HSE06 hybrid DFT predicts that orthorhombic Ni$_2$Ti (Cmcm) (uniaxial strain ε = +1% along [010]) has a computed E$_{gap}$ of 0.00 eV.